Simulation summary

PBEsol+SOC gives V2CrMoPt8 (Fmmm) (remark: not the ground state) an electronic DOS in a window of about ±0.4 eV centered on the Fermi energy of 0.797 states/eV per atom, a maximum local spin moment of 1.849 μB and a maximum absolute site-resolved orbital moment m_orb of 0.115 μB.

HSE gives Fr2ZnH4 (I4/mmm) a calculated band gap E_g of 2.11 eV.